Computed values

We ran r2SCAN meta-GGA on interstitial Zn in amorphous Ru$_{37}$Ta$_{37}$N$_{26}$ (relaxed from the largest voids, site-averaged) (remark: this method missed its lab check; a learned potential made the glass; single hops understate the barrier to diffusion) and found that its activation energy of the lowest-barrier elementary jump is 0.99 eV and its solution energy at the transition state of the lowest-barrier hop (bulk Zn reference) is 2.16 eV.